AgCuS (P4/nmm) by DFT (r2SCAN) => net moment 0.00 μB/atom
CsSr2NpO6 (cesium strontium neptunium oxide) (R3m) by DFT (r2SCAN) => net moment 0.00 μB/atom
N2Se2S4O4 (P1) by r2SCAN+D4 => net moment 0.00 μB/atom
CsSr2Cl5 (cesium strontium chloride) (I4/mcm) by r2SCAN+rVV10 => net moment 0.00 μB/atom
defect chalcopyrite HgGa2Se4 (I-4) by r2SCAN+rVV10 => net moment 0.00 μB/atom
CoSi3BP4 (P1) by DFT (PBE) => net moment 0.00 μB/atom
MnScZrF9 (manganese scandium zirconium fluoride) (P3m1) by DFT (r2SCAN) (remark: the magnetic order is undecided) => net moment 0.42 μB/atom
Na-Ga-Sn-Bi compound Na3Ga2Sn2Bi (Cmcm) by r2SCAN+rVV10 => net moment 0.00 μB/atom
FeMgRbCsF6 (I-4m2) by DFT (r2SCAN) => net moment 0.00 μB/atom
Eu2CdAs2 (europium cadmium arsenide) (Cmc2_1) by DFT (r2SCAN) => net moment 2.80 μB/atom
BeBO2F (P-6m2) by DFT (r2SCAN) => net moment 0.00 μB/atom
ThCo2Ga2 (I4/mmm) by DFT (r2SCAN) => net moment 0.00 μB/atom
SnReF8 (tin rhenium fluoride) (P4/mmm) by DFT (r2SCAN) => net moment 0.00 μB/atom
Na2CuCl4 (C2/m) by DFT (r2SCAN) => net moment 0.00 μB/atom
CuGaSnS4 (copper gallium tin sulfide) (Imma) by DFT (r2SCAN) => net moment 0.00 μB/atom
SbCl3F2 (I-4) by r2SCAN+D4 => net moment 0.00 μB/atom